First-principles data

| Crystal | Symmetry | Functional | Result |
|---|---|---|---|
| hexagonal Al₃Cu₂Ba | #191 | r2SCAN | nearest neighbours (Cu–Al) 2.64 Å; nearest neighbours (Ba–Cu) 3.27 Å |
| monoclinic AlGa₂Zn₆ | #12 | r2SCAN | interband ε2 (0.5 eV) 133; interband ε2 (0.75 eV) 88; interband ε2 (1 eV) 64; interband ε2 (1.25 eV) 58; interband ε2 (1.5 eV) 48; interband ε2 (2 eV) 38 |
| trigonal NbUCaO₆ | #163 | r²SCAN+U | formation energy -3.32 eV/atom |
| tetragonal NiCaSr₂Ba | #123 | r2SCAN | interband ε2 (0.5 eV) 36; interband ε2 (0.75 eV) 27; interband ε2 (1 eV) 20; interband ε2 (1.25 eV) 20; interband ε2 (1.5 eV) 15; interband ε2 (2 eV) 9.1 |